First-principles data

1. interstitial H near the interface of SiO2 on GaN(1-100), 2.1 Å into the amorphous SiO2 from interface 1, bonded to 1 O at charge +1, bonded to 1 Ga at charge -1: HSE06 (remark: one site in one model; one charge is only metastable; the H stays a proton, with its electrons on the stack's own atoms; this method missed its lab check) defect transition level (+1/0) above EV of GaN 3.54 eV, CTL (+1/0) depth below the GaN CBM -0.33 eV, (+1/0) charge transition level above the a-SiO₂ VBM 4.50 eV, separation between the amorphous SiO₂ conduction-band edge and the +1/0 trap level, EC − Et 2.97 eV
2. Br-substituted 2H-WSe₂ (P63/mmc, 1.56% of Se replaced, N_Br = 5.0×10²⁰ cm⁻³), bulk layered crystal, periodic array of neutral dopants, at the undoped r2SCAN+rVV10 lattice, no spin-orbit coupling: LAK on r2SCAN+rVV10 geometries (remark: the same calculation in HSE06 missed its lab check) optical effective mass of the undoped host in the rigid-band approximation at the same electron concentration 0.557 m₀, unscreened plasma energy Ep for an equal density of conduction electrons in the frozen band structure of the undoped crystal 1.12 eV
3. bare Pt(111), Co atom (in C6H5CoO; bonded to 6 C, and to 2 Pt of the surface) of the adsorbed product of the step CoCp(CO)2 → Co(C5H5)(CO)* + CO*, coverage 0.94 per nm²: r2SCAN+rVV10 (remark: not fully relaxed in its magnetic state; the product may have lower forms) shortest Co-C bond distance 1.87 Å, maximum bond distance r_max(Co–C) 2.11 Å, shortest Co–Pt bond length to the surface 2.49 Å, longest Co–Pt(surf) bond length 2.64 Å, vertical offset Δz from the highest non-H atom of the pre-adsorption surface 2.1 Å
4. amorphous SiO₂ with an amorphous HfO₂ overlayer, Si atom (bonded to 4 O at 1.61 to 1.67 Å; 3.8 Å from the defect's centre; 0.8 Å into the amorphous SiO2 from the interface) at interstitial O (charge +2; 1.8 Å into the amorphous HfO2 from the interface) in a stack: HSE06 (remark: one small model of the interface; includes a wider rearrangement of the stack; atoms move off their sites) q_Si (IAO, ground state) 1.82 e
5. Si-I, Te at a substitutional site (TeSi), neutral, 1e20 defects/cm³: PBEsol (partly with r2SCAN force constants) + T-matrix and Boltzmann transport (remark: the same calculation in r2SCAN missed its lab check; rough, as its electronic state depends on the k-points; sensitive to a small gap between the defect's levels) lattice thermal conductivity κL at 200 K 66.2 W m⁻¹ K⁻¹, lattice thermal conductivity κL at 400 K 39.5 W m⁻¹ K⁻¹, lattice thermal conductivity κL at 600 K 28.8 W m⁻¹ K⁻¹
6. Rh(acac)(CO) adsorbed on Rh(100), acac: acetylacetonate: RPBE//rev-vdW-DF2 (remark: the same calculation in rev-vdW-DF2 missed its lab check) formation energy taking Rh(s), CH₄(g), H₂O(g) and H₂(g) as the reference states 7.82 eV
7. Si-rich a-SiN:H (13% H) containing one added Co atom, charge +2, Fermi level at mid-gap, mean over cells' lowest sites: DD-PBE0 on r2SCAN geometries (remark: not checked against measurements; the glass is a bond-switching model; charge or spin leaves the guest in some cells; the glass settled further in some cells; this method may prefer other sites) E_sol vs. isolated Co atom -0.59 eV
8. zirconium nitride (ZrN) in No. 225, under a constant hydrostatic tension of 2 GPa, in tension along [111], other stresses relaxed, stress and strain counted from the hydrostatic state: r2SCAN (remark: past the first instability in r2SCAN) enthalpy per atom at 35% tensile strain relative to zero strain 1238.7 meV per atom, enthalpy per atom at 37.5% tensile strain relative to zero strain 1393.0 meV per atom, enthalpy per atom at 40% tensile strain relative to zero strain 1550.7 meV per atom, enthalpy per atom at 42.5% tensile strain relative to zero strain 1710.0 meV per atom, enthalpy per atom at 45% tensile strain relative to zero strain 1869.6 meV per atom, enthalpy per atom at 47.5% tensile strain relative to zero strain 2027.2 meV per atom
9. amorphous Ga-Zn-O with Ga:Zn = 2:1, O atom (bonded to 2 Ga and 2 Zn; 2.74 Å from the defect) at an O vacancy holding one H (charge -1; as H on metal; the missing O was bonded to 3 Ga; nearest metals Ga at 1.7 Å, Ga at 1.8 Å, Ga at 2.2 Å, Zn at 2.9 Å and Ga at 3.1 Å): r2SCAN (remark: not checked against measurements; a learned potential made the glass; metals trap two of the electrons; without the cell's charged background, about 0.2 eV higher per unit of positive charge; with the core hole its sign may differ) initial-state O 1s core-level shift (CLS) from the mean O binding energy in the defect-free film 0.71 eV, initial-state O 1s core-level binding energy shift relative to the same atom in the defect-free structure -0.26 eV
10. the reaction Hf(HN(CH3)2)(N(CH3)2)3(NH)* → Hf(N(CH3)2)3(NH)* + HN(CH3)2* on Hf/N-terminated HfN(100): RPBE//rev-vdW-DF2 (remark: no saddle was found on the path) energy of the highest point on the proposed path relative to the adsorbed reactant 0.17 eV
11. o-Hf₀.₅Zr₀.₅O₂(100)/a-SiO₂ heterostructure, O atom (bonded to 2 Zr at 2.12 to 2.29 Å and 2 Hf at 2.16 to 2.18 Å; 2.5 Å from the defect's centre; 5.2 Å into the orthorhombic Hf0.5Zr0.5O2 from the interface) at an O vacancy (charge 0; 4.5 Å into the orthorhombic Hf0.5Zr0.5O2 from the interface) in a stack: PBEsol ΔSCF on HSE06 geometries (remark: atoms' shifts narrowly missed their lab check; one small model of the interface; the alloy is an ordered stand-in) O 1s core-level shift (CLS) referenced to the same atom in the defect-free cell 0.01 eV, initial-state O 1s binding energy shift relative to the same atom in the defect-free structure 0.10 eV, O 1s ΔBE, final-state part (with defect minus without, same atom) -0.09 eV
12. InN (P63mc) with Si on 2.78% of the In sites (8.9×10²⁰ cm⁻³), periodic array of neutral dopants, at the undoped r2SCAN lattice, no spin-orbit coupling: HSE06 on r2SCAN geometries (remark: this method missed its lab check) band-filling shift of the absorption edge for as many electrons in the rigid bands of the dopant-free host 1.732 eV, optical effective mass of the undoped host in the rigid-band approximation at the same electron concentration 0.383 m₀, unscreened plasma energy Ep for an equal density of conduction electrons in the frozen band structure of the undoped crystal 1.79 eV
13. fluorinated MgO(111) holding 13.1 bridging F and 1.1 adsorbed HF, both per nm², 0.92 nm² cell: r2SCAN+rVV10 (remark: from a provisional projection) F-H ICOHP (avg.), added F attached to 1 H -9.52 eV, mean BO(F–H) by ICOBI, added F bonded to 1 H 0.69
14. H-covered Ge(111) with one adatom bound to each topmost Ge, etch step (*Ge)SiH(OH)2 → *GeH + Si(OH)2(g) (Si(OH)2 leaving), 1.25 nm² cell: r2SCAN+rVV10 (remark: its k-points omit Γ, so the gap may be too wide) slab HOMO energy vs. vacuum before the reaction step -5.02 eV, lowest unoccupied level of the slab relative to the vacuum level before reaction -3.53 eV, E_HOMO − E_vac of the slab (after the step, any gaseous product desorbed) -4.69 eV, bottom of the slab's unoccupied states relative to vacuum at the end of the step, with any evolved gas removed -3.20 eV
15. Cl-terminated (1̄11) surface of monoclinic HfO₂ with 9.2 Cl atoms per nm², ligand transfer Cl* + HBr → Br* + HCl, which hands Br to a top Hf atom (originally bonded to 4 O and 3 Cl), 1.31 nm² cell: ωB97M-V//r2SCAN+rVV10 (remark: not checked against measurements; a far lower form of the product probably exists; includes the strain of a crowded layer) energy of the separated products relative to the separated reactants 0.04 eV, ΔE from separated reactants to adsorbed products, prior to desorption -0.20 eV, E_des(product) 0.24 eV
16. Ga-substituted Pbca ZrO₂ (antipolar orthorhombic), Ga/(all cations) = 6.25%, compensating O vacancy site fraction = 1.56%, clamped to the polar phase's (001) plane at +1% biaxial strain, in its own lowest orientation, one quasi-random Zr30Ga2O63 cell: r2SCAN+rVV10 (remark: not checked against measurements) energy difference from the polar Pca2_1 film, E − E_film(Pca2_1) 3.5 meV per formula unit
17. monoclinic (P21/c) ZrO₂ where V occupies 3.12% of the cation sites and N occupies 1.56% of the anion sites, stress-free, one quasi-random Zr31VO63N cell: r2SCAN+rVV10 effective coordination number around V 3.0, average length of bonds to V 1.770 Å, effective coordination number around Zr 6.7, average length of bonds to Zr 2.142 Å, effective coordination number around O 3.4, average length of bonds to O 2.137 Å
18. wet-etch scission of the Si-O bond in the silicon oxynitride cluster Si(NH₂)(OH)₂-OSiH₃ by 2 × HF, 3 further explicit waters, etchant at 1 mol/L, its parts already together, associative path: ωB97M-V/SMD//B3LYP-D4 (remark: this method missed its lab check) IM3 adduct electronic energy (vs. free reactants) -115.4 kJ mol⁻¹, electronic energy change from the isolated reactants to the fourth TS (cleavage of the silicon–oxygen bond) -102.9 kJ mol⁻¹, product complex (PC) electronic energy relative to infinitely separated reactants -138.2 kJ mol⁻¹
19. alpha-Al₂O₃, Ga–La complex (GaAl–LaAl), charge 0, atom: Ga with 6 O at 1.88 to 2.07 Å, part of the defect: PBEsol ΔSCF on r2SCAN geometries (remark: such values missed their lab check, which had only other elements) Ga 2p XPS chemical shift vs. Ga on the Al site (q = 0) -0.12 eV
20. amorphous Ga-Zn-O with Ga:Zn = 5:1, Ga atom (with a share of the trapped electrons; neighbours O at 1.90, 1.90 and 1.96 Å; nearest metal Ga at 2.64 Å; 1.52 Å from the defect) at an O vacancy (charge 0; the missing O was bonded to 3 Ga; nearest metals Ga at 1.5 Å, Ga at 1.8 Å, Ga at 2.4 Å, Zn at 3.2 Å and Ga at 3.5 Å): r2SCAN (remark: not checked against measurements; a learned potential made the glass; with the core hole its sign may differ) initial-state Ga 1s core-level shift (CLS) from the mean Ga binding energy in the defect-free film 0.19 eV, initial-state Ga 1s core-level binding energy shift relative to the same atom in the defect-free structure 0.01 eV
21. beta-Ga₂O₃, Al–Li complex (Al_Ga–Liᵢ), charge +1, on the Ga site with 6 O at 1.94 to 2.07 Å: r2SCAN (remark: such values missed their lab check, which had only other elements) initial-state ΔBE(Ga 2p) vs. defect-free crystal (single atom at r = 2.5 Å from defect center) 0.61 eV, initial-state ΔBE(Ga 2p) vs. defect-free crystal (single atom at r = 2.6 Å from defect center) 0.49 eV, initial-state ΔBE(Ga 2p) vs. defect-free crystal (single atom at r = 3.4 Å from defect center) 0.49 eV, initial-state ΔBE(Ga 2p) vs. defect-free crystal (single atom at r = 3.7 Å from defect center) 0.65 eV
22. (101) surface of α-cristobalite SiO₂ with 4.9 Q³ silanols/nm², band of the O-H stretch of weakly hydrogen-bonded OH bonded to Si (the higher in wavenumber of 2 such; one mode per cell) at the reacting site before the step O-HfI3* + H2O → O-HfI2(OH)* + HI (earlier: HfI4 binds at O-H and loses I as HI), 1.6 nm² cell: rev-vdW-DF2 average length of the stretching bonds 0.974 Å
23. the reaction Ru(MeCp)2* + O* → Ru(cyclo[C(CH2)CHCHCHCH])(MeCp)* + OH* on Ru(0001) precovered with 7.5 O per nm², 1.59 nm² cell: optB88-vdW//rev-vdW-DF2 (remark: the same calculation in rev-vdW-DF2 missed its lab check on clean surfaces' barriers; the clean surface's cell may differ in width) change in apparent activation energy relative to the clean surface, both measured from the gas phase 0.52 eV
24. amorphous In-Ga-Zn oxide (In:Ga:Zn = 3:1:1), Ga atom (bonded to 4 O; 3.82 Å from the defect) (the lower in coupling of 2 such) at interstitial H (charge -1; as a hydroxyl; nearest metals Ga at 2.6 Å, Ga at 2.7 Å, In at 2.7 Å, In at 2.8 Å and In at 3.2 Å): HSE06 on r2SCAN geometries (remark: such values missed their lab check; a learned potential made the glass; metals trap two of the electrons, and in HSE06 such forms are almost never as stable as charge +1; the sign means little, as η is near 1) NQCC C_Q for Ga-71 -23.2 MHz
25. aqueous-phase Si-N cleavage by HF + H₃PO₄ in Si(NH₂)₃-N(SiH₃)₂ (SiN cluster model), 3 further explicit waters, etchant at 1 mol/L, its parts already together, associative path: PBE0-D3(BJ)/SMD//B3LYP-D4 (remark: this method missed its lab check) Gibbs energy of the eighth transition state relative to the separated reactants (Si-F forms, 25 °C) -44.4 kJ/mol, Gibbs energy of the eighth intermediate relative to the separated reactants (adduct, 25 °C) -129.8 kJ/mol, Gibbs energy of the ninth transition state relative to the separated reactants (H transfer, 25 °C) -80.2 kJ/mol, Gibbs energy of the ninth intermediate relative to the separated reactants (adduct, 25 °C) -83.9 kJ/mol, Gibbs energy of the tenth transition state relative to the separated reactants (Si-N breaks, 25 °C) -66.6 kJ/mol
26. nickel silicide (NiSi) in No. 62, diffusion of interstitial vanadium, axes b < a < c: RPBE on r2SCAN geometries μ(V) at the transition state 0.99 μ_B
27. amorphous In-Ga-Zn-O (In:Ga:Zn = 2:2:1), hydroxyl's O at interstitial H (charge +1): LAK with a full core hole on r2SCAN geometries (remark: such values missed their lab check; a learned potential made the glass; some sites include a lasting rearrangement of the glass) E_onset(defect) − E_onset(defect-free) for the O K edge of the same atom, averaged over 33 sites 1.91 eV, edge-onset shift ΔE in the O K-edge absorption spectrum versus the same atom in the defect-free host, lowest of 33 sites 1.08 eV, O K-edge absorption onset shift relative to the same atom without the defect, maximum over 33 sites 2.72 eV, standard deviation (1σ) of the O K-edge absorption onset shift over 33 sites 0.45 eV, edge-onset shift of the O K-edge X-ray absorption, same atom with versus without the defect, mean over 3 sites bonded to 2 Ga 1.90 eV
28. 4H-SiC(112̄0), clean before adsorbing 22.4 F nm⁻², 1.07 nm² cell: r2SCAN+rVV10 (remark: a rebuilt layer, which a real surface needn't reach) average Bader charge on added F atoms coordinated to 1 Si -0.86 e, ⟨d(F–Si)⟩ for added F bonded to 1 Si 1.578 Å
29. wet-etch step in which HF in water breaks the Si-O bond of the SiO₂ cluster model SiF₃-OSiH₃, 4 further explicit waters, etchant at 1 mol/L, associative path: ωB97M-V/SMD//B3LYP-D4 (remark: this method missed its lab check) Gibbs free energy of the product complex relative to the separated reactants at 25 °C -7.5 kJ mol⁻¹
30. O_i point defect near the interface of a-HfO₂ on a-In₂O₃, 2.5 Å into the amorphous HfO2 from interface 1, bonded to 2 Hf + 1 O at charge +2, bonded to 3 Hf at charge -2, Fermi level at the VBM of amorphous In2O3, against O2 molecules: HISS (remark: one site in one model; not checked against measurements) defect formation energy in charge state +1 -0.27 eV, defect formation energy in charge state 0 0.67 eV
31. AlN(0001) surface precovered with 3/4 ML NH₂ and 1/4 ML NH₃ atop Al, with 1.0 HCl per nm² then adsorbed, 1.00 nm² cell: r2SCAN+rVV10 (remark: a rebuilt layer, which a real surface needn't reach; the polar slab has an unscreened field) q_N from Bader analysis before modification, averaged over surface N that will bond to 1 added H -2.49 e, mean net atomic charge (Bader) after modification, surface N with 1 added H neighbors -2.07 e, pre-modification average N–Al back-bond distance (bonds that remain unbroken) at surface N sites that bind 1 added H 1.887 Å, dbb(N–Al), mean over intact back bonds, after modification, surface N bonded to 1 added H 1.890 Å
32. oxidation of the Ge–H bond in the Ge cluster model Ge(GeH₃)₂(OH)-H by H₂O₂ in aqueous solution, 3 further explicit waters, etchant at 1 mol/L, an alternative to the lowest path found, multistep oxidation: PBE0-D3(BJ)/SMD//B3LYP-D4 (remark: this method missed its lab check; ωB97M-V's barriers for Ge and SiGe are far above those from measured etch rates) Δ‡G at 25 °C (greatest increase from the reactants or any preceding local minimum) 148.4 kJ mol⁻¹